## a-HfO₂ (6.7 OH/nm²), reaction O-H* + Si3H8 → O-SiH(SiH3)2* + H2, slab cell with a surface area of 1.19 nm²
HSE06-D3(BJ)//r2SCAN+rVV10 results
remark: not checked against measurements; one patch of a glass that a learned potential made
reaction energy to the adsorbed products, relative to the separated reactants: -1.39 eV
reaction energy from the separated reactants to the separated products: -1.27 eV
E_des of the gaseous product: 0.13 eV

## clean (100) surface of TiN, reaction Ru(chd)(CO)3 → Ru(chd)(CO)2* + CO* (Ru(chd)(CO)3 = tricarbonyl(1,3-cyclohexadiene)ruthenium) at a full inhibitor layer of aniline (bound by aniline → C6H6N* + ½ H2; 4.5 per nm²), less one molecule per cell,, 1.78 nm² periodic slab, gas held at 10 Pa
transition-state theory on optB88-vdW//r2SCAN+rVV10 results
remark: not checked against measurements; a higher saddle may lie on the way; no saddle was found; the products lie above the transition state; with estimated vibrations
log10 of forward reaction events per site per second at 250 °C, disregarding the reverse reaction: -2.2